Simulation summary

| compound | space group | case | theory | remark | result |
|---|---|---|---|---|---|
| alpha-quartz beryllium fluoride | P3_121 | - | r2SCAN meta-GGA | - | theoretical band gap 9.43 eV |
| V3S5 | P-1 | - | r2SCAN meta-GGA | - | theoretical band gap 0.00 eV |
| SrCo3(CO3)4 | R3 | - | HSE06 hybrid DFT | - | electronic permittivity 3.01; refractive index 1.74; birefringence 0.195; reflectance below the gap 0.072; electronic polarisability 20.4 Å³ per formula unit |
| MgCd7Te8 | F-43m | - | r2SCAN meta-GGA | - | Frohlich binding (hole) 17 meV; Frohlich binding (electron) 7 meV |
| Sr2TaN3 | Cmc2_1 | - | r2SCAN meta-GGA | signs depend on the cell's orientation | second-harmonic coefficient (d33) -11.1 pm/V; second-harmonic coefficient (d32) 5.12 pm/V; second-harmonic coefficient (d31) 2.04 pm/V |
| SrCo(SeO4)2 | R-3 | T/K = 300 | r2SCAN+U | - | lattice thermal conductivity (a) 1.5 W/(m K); lattice thermal conductivity (b) 1.5 W/(m K); lattice thermal conductivity (c) 1.3 W/(m K) |
| Ba2BiSbS5 | Cmc2_1 | negative charge carriers (e⁻) | r2SCAN+SOC | The undoped crystal's own electrons and holes change the coefficient by 10 μV/K or more up to 10¹⁹ per cm³ at 300 K, up to 10²⁰ at 600 K and up to 10²⁰ at 900 K, and the second set's often at heavier doping and lower temperature too. Those values, of which some even have their sign reversed, hang on the gap, and on giving electrons and holes the same relaxation time. r2SCAN can close a real gap. HSE06 gives these bands a gap of 0.22 eV | Seebeck coefficient at 300 K (doping 1e+18 per cm³) 21 μV/K; Seebeck coefficient at 300 K (doping 1e+19 per cm³) -15 μV/K; Seebeck coefficient at 300 K (doping 1e+20 per cm³) -77 μV/K; Seebeck coefficient at 300 K (doping 1e+21 per cm³) -37 μV/K |
| rhombohedral lithium iron(III) phosphate | - | - | r2SCAN+U and HSE06 | - | highest polar longitudinal frequency 1277 cm-1 |
| CdBeSe2 | Cm | - | r2SCAN meta-GGA | signs depend on the cell's orientation | piezoelectric stress coefficient (e31) -0.03 C/m²; piezoelectric stress coefficient (e32) -0.03 C/m²; piezoelectric stress coefficient (e33) 0.01 C/m²; piezoelectric stress coefficient (e35) -0.07 C/m² |
| Eu2GeSe4 | P2_1 | - | PBEsol+U | - | elastic constant (C46) -0.4 GPa |
| ZnIn2O4 | Pnma | - | r2SCAN meta-GGA | - | rms displacement along one axis at 298 K (Zn) 0.099 Å; rms displacement along one axis at 298 K (In) 0.075 Å; rms displacement along one axis at 298 K (O) 0.088 Å |
| orthorhombic gadolinium aluminate | - | - | r2SCAN meta-GGA | - | magnetic moment 0.00 μB/atom |
| Nd4Sb3 | I-43d | - | r2SCAN+rVV10 | - | mean on site force constant (Nd) 83 N/m; mean on site force constant (Sb) 101 N/m |
| Sr2AgO2F | R-3m | free holes | r2SCAN+SOC | The holes are so heavy that they may hop rather than move in bands, which the calculation assumes | Seebeck coefficient at 600 K (doping 1e+18 per cm³) 877 μV/K; Seebeck coefficient at 600 K (doping 1e+19 per cm³) 678 μV/K; Seebeck coefficient at 600 K (doping 1e+20 per cm³) 480 μV/K; Seebeck coefficient at 600 K (doping 1e+21 per cm³) 281 μV/K |
| Sr4ZrN4 | P-1 | - | r2SCAN meta-GGA | - | strongest infrared line 466 cm-1; strongest infrared line's intensity 1833 km/mol; total infrared intensity 9005 km/mol; highest polar longitudinal frequency 666 cm-1 |
| Ca5Si2N6 | C2/c | - | r2SCAN meta-GGA | - | isochoric specific heat at 298 K 0.700 J/(g K) |